Calculated properties

rev-vdW-DF2 predicts that the H2O* + I* → HI* + OH* step on the (111) surface of Ir (remark: not checked against measurements) has an energy of reaction with all species adsorbed separately of 2.02 eV. B3LYP-D4/C-PCM gives the second transition state in the aqueous cleavage of the Si-H bond of Si(SiH3)3-H (a cluster model of silicon) by F⁻ with NH4⁺ (3 further explicit waters, etchant at 1 mol/L, its parts already together, associative path; at this point: Si-H breaks and H transfer) a Si(central)–H(leaving) bond length of 1.971 angstrom and an imaginary frequency magnitude of 355 cm⁻¹. transition-state theory on optB88-vdW//r2SCAN+rVV10 gives an inhibitor layer of pyridine (bound by pyridine → pyridine*) on non-crystalline HfO2 with 6.7 surface OH groups per square nanometer (1.19 nm² cell, 0.8 molecules per nm²) (remark: r2SCAN+rVV10 missed its lab check on layers' densities and losses; one patch of a glass that a learned potential made; this layer may not form) a 150 °C rate constant for desorption as the intact molecule, as log10(k/s⁻¹) of 1.8, a 250 °C rate constant for desorption as the intact molecule, as log10(k/s⁻¹) of 4.8, a 350 °C rate constant for desorption as the intact molecule, as log10(k/s⁻¹) of 6.7 and a 450 °C rate constant for desorption as the intact molecule, as log10(k/s⁻¹) of 8.1. HSE06 gives Li on Ga's site next to interstitial H in beta-Ga2O3 [C2/m] (in its lowest form at each charge) (remark: not checked against measurements) a relaxation volume of the defect with charge +1, electron chemical potential at the VBM of 4.3 Å^3 and a relaxation volume in charge state +1 with the Fermi level at the conduction band minimum of 11.7 Å^3. HSE06 on r2SCAN geometries predicts that an O atom (bonded to 3 In; 3.21 Å from the defect) at an O vacancy holding one H (charge +1; as H on metal; the missing O was bonded to 4 In; nearest metals In at 2.2 Å, In at 2.3 Å, In at 2.5 Å, In at 2.7 Å and Zn at 2.9 Å) in amorphous In-Zn oxide (In:Zn = 5:1) (remark: such values missed their lab check; a learned potential made the glass) has a C_Q(¹⁷O) of 5.08 MHz. LAK on r2SCAN geometries gives an In atom (bonded to 6 O; 3.66 Å from the defect) at an O vacancy (charge 0; the missing O was bonded to 1 In and 3 Zn; nearest metals Zn at 1.7 Å, Zn at 1.8 Å, In at 2.0 Å, Zn at 2.4 Å and In at 3.3 Å) in amorphous In-Zn-O with In:Zn = 1:3 (remark: such values missed their lab check, which had only other elements; a learned potential made the glass) a ¹¹⁵In quadrupolar coupling constant C_Q of 52 MHz. LAK ΔSCF on r2SCAN geometries gives a Ga atom (neighbours O at 1.85, 1.85 and 1.85 Å; H at 1.65 Å; nearest metal Zn at 3.03 Å; 1.65 Å from the defect) at an O vacancy holding one H (charge +1; as H on metal; the missing O was bonded to 2 Ga and 1 Zn; nearest metals Ga at 1.8 Å, Zn at 1.8 Å, Ga at 2.9 Å, Zn at 3.8 Å and Ga at 3.9 Å) in InGaZnO4 (amorphous) (remark: not checked against measurements; a learned potential made the glass; without the cell's charged background, about 0.2 eV higher per unit of positive charge) a Ga 2p core-level binding energy shift relative to the Ga average in the defect-free film of 0.53 eV. optB88-vdW//rev-vdW-DF2 gives CH3NH2 on Si-terminated CoSi2(111) (remark: the same calculation in rev-vdW-DF2 missed its lab check on binding energies) a harmonic free energy of adsorption at 10 Pa and 200 °C of 0.11 eV, a harmonic free energy of adsorption at 10 Pa and 300 °C of 0.35 eV and a harmonic free energy of adsorption at 10 Pa and 400 °C of 0.59 eV.